- Pb4MnSb3O13 (space group Cm): r2SCAN+U shifted to the HSE06 gap refractive index at long wavelengths 2.24, electronic permittivity 5.00, refractive index at 589 nm 2.35, birefringence at long wavelengths 0.056, birefringence at 589 nm 0.048, onset of direct absorption at 1 per μm 2.25 eV
- Na2NpGeO6 (space group P42/m): r2SCAN shifted to the HSE06 gap refractive index at long wavelengths 1.78, electronic permittivity 3.18, refractive index at 589 nm 1.81, birefringence at long wavelengths 0.067, birefringence at 589 nm 0.064, Abbe number 38
- La2MgZrO6 (space group R-3): r2SCAN shifted to the HSE06 gap refractive index at long wavelengths 2.03, electronic permittivity 4.12, refractive index at 589 nm 2.07, birefringence at long wavelengths 0.083, birefringence at 589 nm 0.087, Abbe number 41
- monoclinic C₄H₁₂AgNS₅ (space group Cc, #9): r2SCAN+rVV10 shifted to the HSE06 gap refractive index at long wavelengths 1.96, electronic permittivity 3.85, refractive index at 589 nm 2.05, birefringence at long wavelengths 0.162, birefringence at 589 nm 0.234, Abbe number 12
- triclinic KNi₃AlSi₃O₁₀(OH)₂ (space group P1, #1): r2SCAN+U shifted to the HSE06 gap refractive index at long wavelengths 1.65, electronic permittivity 2.73, refractive index at 589 nm 1.67, birefringence at long wavelengths 0.002, birefringence at 589 nm 0.002, Abbe number 57
- perovskite YbNiO₃ (space group P2₁/c, #14): r2SCAN+U shifted to the HSE06 gap refractive index at long wavelengths 3.49, electronic permittivity 12.2, refractive index at 589 nm 2.49, birefringence at long wavelengths 0.227, birefringence at 589 nm 0.230, onset of direct absorption at 1 per μm 1.30 eV
- CuPdO3 (space group P-1): r2SCAN shifted to the HSE06 gap refractive index at long wavelengths 3.14, electronic permittivity 9.85, refractive index at 589 nm 3.62, birefringence at long wavelengths 0.053, birefringence at 589 nm 0.061, onset of direct absorption at 1 per μm 2.50 eV
- monoclinic Na₂UPu₂Se₆ (space group C2/m, #12): r2SCAN+rVV10 shifted to the HSE06 gap refractive index at long wavelengths 2.52, electronic permittivity 6.36, refractive index at 589 nm 3.25, birefringence at long wavelengths 0.482, birefringence at 589 nm 1.522, onset of direct absorption at 1 per μm 1.86 eV
- orthorhombic boron thiophosphate (BPS₄) (space group P222, #16): r2SCAN+rVV10 shifted to the HSE06 gap refractive index at long wavelengths 2.20, electronic permittivity 4.85, refractive index at 589 nm 2.28, birefringence at long wavelengths 0.135, birefringence at 589 nm 0.141, Abbe number 21
- Mn(NH3)2Cl2 (space group C2/m): r2SCAN+U+rVV10 shifted to the HSE06 gap refractive index at long wavelengths 1.68, electronic permittivity 2.83, refractive index at 589 nm 1.70, birefringence at long wavelengths 0.073, birefringence at 589 nm 0.079, Abbe number 46
- FrSH (space group I4/m): r2SCAN+rVV10 shifted to the HSE06 gap refractive index at long wavelengths 1.89, electronic permittivity 3.58, refractive index at 589 nm 1.94, birefringence at long wavelengths 0.042, birefringence at 589 nm 0.046, Abbe number 25
- triclinic C₁₉H₁₈O₃ (space group P-1, #2): r2SCAN+rVV10 shifted to the HSE06 gap refractive index at long wavelengths 1.77, electronic permittivity 3.15, refractive index at 589 nm 1.83, birefringence at long wavelengths 0.280, birefringence at 589 nm 0.339, Abbe number 18
- KLi2SnF8 (space group P-1): r2SCAN shifted to the HSE06 gap refractive index at long wavelengths 1.42, electronic permittivity 2.00, refractive index at 589 nm 1.43, birefringence at long wavelengths 0.131, birefringence at 589 nm 0.153, Abbe number 42
- monoclinic C₁₂H₉Br₂O₄P (space group Pc, #7): r2SCAN+rVV10 shifted to the HSE06 gap refractive index at long wavelengths 1.77, electronic permittivity 3.13, refractive index at 589 nm 1.81, birefringence at long wavelengths 0.090, birefringence at 589 nm 0.101, Abbe number 27
- triclinic Rb₆U₂Mo₄O₂₁ (space group P-1, #2): r2SCAN shifted to the HSE06 gap refractive index at long wavelengths 1.84, electronic permittivity 3.39, refractive index at 589 nm 1.88, birefringence at long wavelengths 0.033, birefringence at 589 nm 0.028, Abbe number 29
- trigonal SrRuIrO₆ (space group P312, #149): r2SCAN shifted to the HSE06 gap refractive index at long wavelengths 2.77, electronic permittivity 7.69, refractive index at 589 nm 3.97, birefringence at long wavelengths 0.726, birefringence at 589 nm 0.917, onset of direct absorption at 1 per μm 1.82 eV
- trigonal ZnMn₃Nb₂O₉ (space group P3c1, #158): r2SCAN+U shifted to the HSE06 gap refractive index at long wavelengths 2.17, electronic permittivity 4.69, refractive index at 589 nm 2.24, birefringence at long wavelengths 0.108, birefringence at 589 nm 0.123, Abbe number 20
- orthorhombic LiAgUTe₃ (space group Cmcm, #63): r2SCAN+rVV10 shifted to the HSE06 gap refractive index at long wavelengths 3.00, electronic permittivity 8.97, refractive index at 589 nm 3.44, birefringence at long wavelengths 0.237, birefringence at 589 nm 0.607, onset of direct absorption at 1 per μm 1.61 eV
- K3H2I (space group P-3m1): r2SCAN+rVV10 shifted to the HSE06 gap refractive index at long wavelengths 1.67, electronic permittivity 2.80, refractive index at 589 nm 1.72, birefringence at long wavelengths 0.024, birefringence at 589 nm 0.027, Abbe number 21
- cristobalite-type phosphoryl nitride (space group I2₁2₁2₁, #24): r2SCAN shifted to the HSE06 gap refractive index at long wavelengths 1.73, electronic permittivity 2.98, refractive index at 589 nm 1.75, birefringence at long wavelengths 0.098, birefringence at 589 nm 0.107, Abbe number 59
- orthorhombic Rb₂LiPSe₄ (space group Fddd, #70): r2SCAN+rVV10 shifted to the HSE06 gap refractive index at long wavelengths 2.05, electronic permittivity 4.21, refractive index at 589 nm 2.15, birefringence at long wavelengths 0.012, birefringence at 589 nm 0.024, onset of direct absorption at 1 per μm 2.97 eV
- orthorhombic bromine(V) fluoride (BrF₅) (space group Cmc2₁, #36): r2SCAN+rVV10 shifted to the HSE06 gap refractive index at long wavelengths 1.64, electronic permittivity 2.67, refractive index at 589 nm 1.66, birefringence at long wavelengths 0.119, birefringence at 589 nm 0.125, Abbe number 35
- trigonal Sr₃Mg₂Cu₂As₄ (space group P-3m1, #164): r2SCAN shifted to the HSE06 gap refractive index at long wavelengths 3.03, electronic permittivity 9.18, refractive index at 589 nm 3.50, birefringence at long wavelengths 0.284, birefringence at 589 nm 0.305, onset of direct absorption at 1 per μm 1.29 eV
- trigonal RbKZn₂Sb₂ (space group P-3m1, #164): r2SCAN+rVV10 shifted to the HSE06 gap refractive index at long wavelengths 2.97, electronic permittivity 8.82, refractive index at 589 nm 3.31, birefringence at long wavelengths 1.005, birefringence at 589 nm 1.124, onset of direct absorption at 1 per μm 1.36 eV
- monoclinic Ag₂ZnP₂S₆ (space group C2/c, #15): r2SCAN+rVV10 shifted to the HSE06 gap refractive index at long wavelengths 2.53, electronic permittivity 6.41, refractive index at 589 nm 2.67, birefringence at long wavelengths 0.325, birefringence at 589 nm 0.385, Abbe number 14
- monoclinic Na₂AcScTe₄ (space group P2/m, #10): r2SCAN+rVV10 shifted to the HSE06 gap refractive index at long wavelengths 2.63, electronic permittivity 6.93, refractive index at 589 nm 3.08, birefringence at long wavelengths 0.188, birefringence at 589 nm 0.403, onset of direct absorption at 1 per μm 2.39 eV
- orthorhombic LaNdAl₂O₆ (space group Imm2, #44): r2SCAN shifted to the HSE06 gap refractive index at long wavelengths 2.01, electronic permittivity 4.02, refractive index at 589 nm 2.04, birefringence at long wavelengths 0.027, birefringence at 589 nm 0.029, Abbe number 48
- TlPbVCl6 (space group P312): r2SCAN+U+rVV10 shifted to the HSE06 gap refractive index at long wavelengths 1.92, electronic permittivity 3.68, refractive index at 589 nm 2.00, birefringence at long wavelengths 0.080, birefringence at 589 nm 0.125, onset of direct absorption at 1 per μm 2.45 eV
- monoclinic KTe₂O₆ (space group C2/m, #12): r2SCAN shifted to the HSE06 gap refractive index at long wavelengths 1.95, electronic permittivity 3.78, refractive index at 589 nm 2.03, birefringence at long wavelengths 0.114, birefringence at 589 nm 0.134, onset of direct absorption at 1 per μm 2.73 eV
- triclinic RuW₂Te₄ (space group P1, #1): r2SCAN+rVV10 shifted to the HSE06 gap refractive index at long wavelengths 4.45, electronic permittivity 19.8, refractive index at 589 nm 3.98, birefringence at long wavelengths 0.409, birefringence at 589 nm 0.473, onset of direct absorption at 1 per μm 0.80 eV
- tetragonal AlRhNpO₆ (space group P4₂nm, #102): r2SCAN shifted to the HSE06 gap refractive index at long wavelengths 2.50, electronic permittivity 6.27, refractive index at 589 nm 2.71, birefringence at long wavelengths 0.194, birefringence at 589 nm 0.204, onset of direct absorption at 1 per μm 2.48 eV
- monoclinic C₆H₁₁NO₃ (space group P2₁, #4): r2SCAN+rVV10 shifted to the HSE06 gap refractive index at long wavelengths 1.60, electronic permittivity 2.57, refractive index at 589 nm 1.62, birefringence at long wavelengths 0.060, birefringence at 589 nm 0.063, Abbe number 68